r²SCAN predicts that orthorhombic Hg3STe2 (space group Imm2) (cell parameters taken from Cd3STe2) has a calculated E_gap of 0.00 eV.

r²SCAN predicts that monoclinic Al3Ga3S6TeSe2 (space group Cm) has a calculated E_gap of 1.09 eV.

HSE predicts that orthorhombic MgHg3Se2Te2 (space group Cmm2) has a calculated E_gap of 0.64 eV.

SG4 gives monoclinic Sr3Ag4Si2 (space group C2/m) (cell parameters taken from Sr3Zn4Si2) a calculated E_gap of 0.00 eV.

evGW0@PBEsol gives monoclinic SiH4 (space group C2/c) a calculated E_gap of 9.29 eV.

HSE06+D3(BJ) gives trigonal GeGaBiSe (space group P3m1) a calculated E_gap of 0.47 eV.

r²SCAN predicts that hexagonal La2GaAl2Sn (space group P-6m2) has a calculated E_gap of 0.00 eV.

HSE predicts that tetragonal LiAg2TaSe4 (space group P-42m) has a calculated E_gap of 2.34 eV.

PBEsol+DMFT gives tetragonal CoNiIn6 (space group P4/mmm) a calculated E_gap of 0.00 eV.

HSE predicts that Sr2Pd2Ag (space group Immm) has a calculated E_gap of 0.00 eV.

LDA gives monoclinic Co4Ru3Al (space group Cm) a calculated E_gap of 0.00 eV.

optB86b-vdW predicts that tetragonal Nb8Ru3Zn (space group P4/mmm) has a calculated E_gap of 0.00 eV.

GGA-PBEsol gives monoclinic Zn2P2O7 (space group P2_1/c) a calculated E_gap of 3.82 eV.

HSE06+D3(BJ) gives AlSI (space group P21/m) a calculated E_gap of 2.24 eV.

r²SCAN-L gives orthorhombic BaSrCuP2 (space group Cmc2_1) ((001) in-plane biaxial strain of +2%, no out-of-plane cell relaxation) a calculated E_gap of 0.00 eV.

HISS predicts that orthorhombic Hf2ZrVN4 (space group Pmmm) (pressurized to 12 GPa) has a calculated E_gap of 0.00 eV.

HSE predicts that CuAuAl2Se4 (space group I-4) (at 4 GPa) has a calculated E_gap of 2.00 eV.

MS2 predicts that rhombohedral KAgC2N2 (space group R-3m) has a calculated E_gap of 3.71 eV.

HSE gives monoclinic Mn3Ni7 (space group C2/m) (remark: not the ground state) a calculated E_gap of 0.00 eV.

GW (G0W0@HSE06) predicts that Ag2InF5 (space group Cmcm) (-1% biaxial strain in the (010) plane) has a calculated E_gap of 4.44 eV.

TASK gives cubic Ba2PdS (space group Fd-3m) a calculated E_gap of 1.96 eV.

r²SCAN+D4 predicts that Sb4N6Se (space group Pnnm) has a calculated E_gap of 0.56 eV.

HSE06+D3(BJ) predicts that triclinic C8H6N2O2Se4 (space group P-1) has a calculated E_gap of 1.31 eV.

r²SCAN+D3(BJ) gives trigonal Sb3TeS2 (space group P-3m1) a calculated E_gap of 0.35 eV.

HSE predicts that trigonal BeHg5Te6 (space group P3m1) has a calculated E_gap of 0.22 eV.

HSE predicts that trigonal SrRu2S6 (space group P-31m) has a calculated E_gap of 0.62 eV.

HSE gives trigonal Sr2AgHgBi2 (space group P3m1) ((0001) in-plane biaxial strain of +1.5%, no out-of-plane cell relaxation) a calculated E_gap of 0.00 eV.

r²SCAN predicts that tetragonal BeCu2ZrS4 (space group I-42m) has a calculated E_gap of 1.41 eV.

LDA gives ScGaN2 (space group P-3m1) (on the lattice of InGaN2) a calculated E_gap of 0.36 eV.

HSE predicts that monoclinic Ta7NbC4 (space group Pm) has a calculated E_gap of 0.00 eV.

HSE gives rhombohedral Pb4SnSe2Te3 (space group R-3m) a calculated E_gap of 0.73 eV.

r²SCAN predicts that cubic ZnIn2 (space group Fm-3m) has a calculated E_gap of 0.00 eV.